cesium rubidium palladium fluoride CsRb2PdF5 (P4/mbm) | r2SCAN meta-GGA | formation energy -2.5 eV per atom
P (Amm2) | r2SCAN+rVV10 | formation energy 0.1 eV per atom [experiment: P (red, triclinic): formation enthalpy = -17.6 kJ/mol (298 K)]